crystal & symmetry & case & theory & surface energy [J/m2] \\
\hline
VPd₂ & Immm & (100) surface, 6.7-Å-thick slab & MEAM (force field) & 2.24 \\